crystal; space group; case; theory; remark; result
germanium; Fd-3m; substitutional Sb on the Ge site at the (111) extrinsic stacking fault, charge +1; r2SCAN (VASP); not checked against measurements; "segregation energy at the site closest to the fault plane (negative = bound) -0.024 eV; segregation energy at the lowest-energy site near the fault (negative = bound) -0.054 eV"
aluminium arsenide; F-43m; Be substituting for Al at the (110) antiphase boundary, after sliding sideways from the ideal structure, charge -1; PBEsol on r2SCAN geometries; not checked against measurements; "segregation energy at the site closest to the fault plane (negative = bound) 0.130 eV; segregation energy at the lowest-energy site near the fault (negative = bound) -0.004 eV"
gallium mononitride; F-43m; Sb_Ga at the (111) intrinsic stacking fault, charge 0; PBEsol on r2SCAN geometries; not checked against measurements; "segregation energy at the site closest to the fault plane (negative = bound) 0.023 eV; segregation energy at the lowest-energy site near the fault (negative = bound) -0.026 eV"
elemental ruthenium; Fm-3m; Re_Ru at the (111) intrinsic stacking fault; RPBE on rescaled r2SCAN geometries (VASP); not checked against measurements; segregation energy at the site closest to the fault plane (negative = bound) -0.046 eV